Computed values

- MeSH adsorbed on amorphous SiO2 with 2.1 OSiMe3 and 2.1 OH per nm², coverage 0.69 per nm², intact: rev-vdW-DF2//r2SCAN+rVV10 (remark: not checked against measurements; distant slab atoms move, so it may depend on the cell's size; one small patch, and a learned potential made the glass; the surface is metastable, as it has a lower form) adsorption energy (negative if bound) -0.46 eV